DFT results

reduced-density amorphous InGaZnO₄ (ρ = 4.75 g cm⁻³), O atom (neighbours Ga at 1.86 Å (which has 4 O), Zn at 1.99 Å (4 O), In at 2.13 Å (5 O); 1.7 Å from the defect) at an O vacancy (charge +2; the missing O was bonded to 1 In, 1 Ga and 1 Zn; nearest metals Zn at 2.0 Å, In at 2.3 Å, Ga at 2.9 Å, Zn at 3.2 Å and Ga at 3.3 Å) by r2SCAN with half a core hole (remark: such values missed their lab check; a learned potential made the glass) → O K-edge XAS onset shift vs. the same atom in the defect-free structure 0.08 eV, O K-edge XAS centroid shift vs. the same atom in the defect-free structure -0.08 eV